Calculated properties

Within LDA, Sr2Cu2Al in R-3m is found to have an average DOS within approximately ±0.2 eV of the Fermi level of 0.674 states/eV per atom.
Within r²SCAN, NiCu4Al2 in I4mm, #107 (remark: doubtful: the cells may differ in a second way, such as a distortion that only some of them made, so their differences needn't come from the stated change) is found to have an average DOS within approximately ±0.2 eV of the Fermi level of 0.370 states/eV per atom.
Within r2SCAN+D4, AuSb2 in Fm-3m is found to have an average DOS within approximately ±0.2 eV of the Fermi level of 0.338 states/eV per atom, an average Fermi velocity of 11.26 10⁵ m/s, a C11 of 86.15 GPa, a C12 of 80.30 GPa and a C44 of -14.40 GPa.
FeGe2 in I4/mcm (+1.5% uniaxial strain along [001], other dimensions held) was studied in r²SCAN, where its average DOS within approximately ±0.2 eV of the Fermi level equals 0.400 states/eV per atom, its spin polarisation near the Fermi level equals -8.83 %, its maximum site-projected spin moment equals 2.029 μB, its strain energy Es equals 2.482 meV/atom and its σ (uniaxial, tension positive) equals 3.592 GPa. As measured, unstrained FeGe2 (I4/mcm) has an ordered moment of 1 μB (for Fe, 4.2 K, approximate).